First-principles data

We ran r2SCAN on the silicon–lithium complex (SiGa–LiGa) in β-Ga2O3 (charge +1, at a 4-fold site of Ga, C1 symmetry, atom: the defect's Si, with 4 O as neighbours) and found that its largest eigenvalue of the on-site force-constant matrix (all other atoms held fixed) is 49.5 eV/Å², its second-largest eigenvalue of the single-atom Hessian (all other atoms frozen) is 38.3 eV/Å² and its minimum principal value of the onsite force-constant tensor Φii (all other atoms clamped) is 35.7 eV/Å².
When a Ti atom (in C3H9O3Ti; bonded to 3 O, and to 2 O of the surface) of the adsorbed product of the step O-H* + Ti(OMe)4 → O-Ti(OMe)3* + MeOH on TiO2(001) (anatase, hydroxylated, terminal OH at 4.7 nm⁻²) (coverage 0.78 × 10¹⁴ cm⁻²) is calculated with r2SCAN ΔSCF on r2SCAN+rVV10 geometries (remark: its lab check passed, but had no case like this; the real surface's full reconstruction is left out; its calibration, in a metal, may not carry over; the product may have lower forms; less sure for a transition metal in a compound), the Ti 2p3/2 BE (vs. E_vac of the adsorbate-free surface, one-point calibration to experiment) is 463.07 eV.